compound	symmetry	system	method	remark	result	expt.
CdCu2Ge5S12	I-4, #82	-	r2SCAN meta-GGA	-	net magnetic moment 0.0 μB/atom	-
Gd4Si2O7S3	I41/amd, #141	-	HSE06 hybrid DFT	-	calculated band gap 3.4 eV	-
Mo3BaTe3	P63/m, #176	-	r²SCAN+rVV10	-	density 7.39 g/cm³; energy above competing phases 52 meV/atom; cohesive energy 4.69 eV/atom; states at Fermi level 0.42 per eV per atom	-
Zn4CuBa4Cs2Ge4Si25	I-4, #82	-	r2SCAN meta-GGA	-	formation energy -0.2 eV/atom	-
Sr4Ce4O13	Pm, #6	-	HSE06 hybrid DFT	-	calculated least direct gap 4.06 eV; calculated band gap with spin-orbit coupling 3.89 eV	-
Mo2BaS3	P-1, #2	-	r2SCAN meta-GGA	-	volume 27 Å³/atom	-
Ba3Ca4H12Cl2	P-6	(10-10) surface	r2SCAN meta-GGA	-	surface energy 0.5 J/m2	-
SnLi2TeO6	Pnn2, #34	-	r²SCAN+rVV10	-	density 5.48 g/cm³; energy above competing phases -12 meV/atom; cohesive energy 4.44 eV/atom	-
CaSc2O4 (calcium scandate)	Fd-3m, #227	-	r2SCAN meta-GGA	-	density 3.46 g/cm³; energy above competing phases 25 meV/atom; cohesive energy 6.74 eV/atom	CaSc2O4 (Pnma): density = 3.89 g/cm³
Ni3Sn	Pmmn	interstitial H	r2SCAN meta-GGA	-	binding energy of one added H atom -0.16 eV; volume that one added H atom takes up 2.9 Å³; change of the cell's net moment with one H atom added 0.00 μB	-
ordered Mg0.9375Zn0.0625S	P-42m, #111	-	r2SCAN meta-GGA	-	bulk modulus 61 GPa	-
Cu4Ag13Te3I15(100) surface	Pmm2, #25	-	r²SCAN+rVV10	-	surface energy 0.2 J/m2	-
Sr2ZrGeO6	Pnma	-	r2SCAN meta-GGA	-	density 4.79 g/cm³; energy above competing phases 87 meV/atom; cohesive energy 5.99 eV/atom	-
Cs3VMo2S6O24	P-3, #147	-	r²SCAN+U	the magnetic order is undecided	largest atomic moment 1.80 μB; magnetisation 0.16 T; lead of parallel spins over the best other order 0.0 meV per magnetic atom	-
Y3CsGe5	Cmcm, #63	-	DFT (PBEsol)	-	bulk modulus 44 GPa	-
BiCoO4	I41md	-	r²SCAN+U	-	density 7.75 g/cm³	-